Calculated properties

## polar orthorhombic (Pca21) Hf0.5Zr0.5O2 with La on 6.25% of the cation sites and compensating vacancies on 1.56% of the O sites, stress-free, one quasi-random Hf15Zr15La2O63 cell
HSE06 results
remark: not checked against measurements
computed band gap (counting any defect levels): 5.06 eV

## wurtzite Ga0.75Sc0.25N with In on 8.33% of the cation sites, stress-free, one quasi-random Ga32Sc12In4N48 cell
LDA results
remark: the same calculation in HSE06 missed its lab check
computed band gap (counting any defect levels): 2.30 eV